Computed values

a-InGaZnO$_4$ obtained at a quenching rate of 3 K ps⁻¹, O atom (bonded to 3 Ga; 2.87 Å from the defect) at an O vacancy holding one H (charge -1; as H on metal; the missing O was bonded to 1 In and 2 Ga; nearest metals Ga at 1.6 Å, In at 1.6 Å, Ga at 2.2 Å, In at 3.1 Å and Ga at 3.6 Å) by r2SCAN meta-GGA (remark: not checked against measurements; a learned potential made the glass; metals trap two of the electrons, and in HSE06 such forms are almost never as stable as charge +1; without the cell's charged background, about 0.2 eV higher per unit of positive charge; with the core hole its sign may differ) → initial-state chemical shift of the O 1s binding energy from its mean in the defect-free film 0.55 eV, defect-induced initial-state shift in the O 1s binding energy of the same atom -0.27 eV